Within r²SCAN, Ag2PbS3SeSi (space group P1) is found to have a calculated energy band gap of 1.2 eV.
AlGaN2 (space group P3m1) was studied in HSE06, where its calculated energy band gap equals 4.2 eV.
PdV5 (space group Cmmm) was studied in r²SCAN (remark: without LO-TO splitting), where its highest Γ-point phonon frequency equals 292 1/cm.
Within TPSS, PbWO3 (space group Pm-3m) is found to have a volume per atom of 13 Å^3/atom.
Within AM05, Ba2SrAl2As4 (space group C2/m) is found to have a calculated minimum direct band gap of 0.316 eV.
Within MACE-MPA-0 (machine-learned potential), CaNNbO2 (space group P4mm) is found to have a single-crystal elastic constant C44 of 48.72 GPa, a Poisson's ratio from the Hill-averaged bulk and shear moduli of 0.304, a longitudinal acoustic velocity (polycrystalline average) of 6.160 km s⁻¹, a v_t (polycrystal) of 3.271 km s⁻¹ and a θ_D^el of 453.0 K.
Within HSE06, AuAg (space group Pmma) is found to have a density of states within about 0.4 eV of the Fermi energy of 0.241 states/eV per atom.
Within PBEsol, CrB-type CaSi (-3% strain along [100], no Poisson relaxation) is found to have a calculated energy band gap of 0.0 eV.
Within SCAN, Ga2LaMg (space group P4/mmm) (remark: doubtful) is found to have a ⟨v_F⟩ of 5.944 10⁵ m/s.
Within PBEsol, As2Ba (space group P2_1/m) (lattice fixed to that of CaAs2) is found to have a mean distance to the closest neighbouring atom of 2.646 Å and a mean bond length between the Ba site and its 9 nearest neighbours of 3.092 Å.
Within r²SCAN, CdRh5 (space group P4/mmm) (uniaxially strained by +1.2% along [110]) is found to have an a-axis lattice constant of 2.749 Å, a c of 11.60 Å, a mass density of 11.88 g/cc, a mean distance to the closest neighbouring atom of 2.666 Å, a shortest bond length from Rh to its first coordination sphere of 2.638 Å and a d_max from Rh to its first coordination shell of 2.886 Å.
Within r²SCAN, Na2O6SSi (space group R3) (remark: without LO-TO splitting) is found to have a highest Γ-point phonon frequency of 907 1/cm.
Na2PRb (space group Pmmn) was studied in PET-OMAD-S (machine-learned potential), where its minimum optical phonon frequency ω_min at the Γ point (imaginary modes negative) equals 46.23 1/cm.
Within r²SCAN, BCaIr (space group P-6m2) is found to have an a-axis lattice constant of 3.580 Å, a c of 4.530 Å, a mass density of 8.032 g/cc and a mean distance to the closest neighbouring atom of 2.400 Å.
Within r2SCAN+D3(BJ)-ATM, CdF6InRb (space group P312) is found to have a total (electronic + ionic) dielectric constant of 5.
Within PET-OMat-S (machine-learned potential), As2CuNi (space group P-3m1) (remark: without LO-TO splitting) is found to have a highest Γ-point phonon frequency of 259 1/cm.